Simulation summary

Within the RPA on a reaction (on r²SCAN's orbitals), LaRuSi2 [P2_1/m, No. 11] is found to have a reaction energy ΔE for La(s) release (RPA) of 1.73 eV per La atom.

LaRu2Si2 [I4/mmm, No. 139] was studied in the RPA on a reaction (on r²SCAN's orbitals), where its reaction energy ΔE for La(s) release (RPA) equals 1.67 eV per La atom.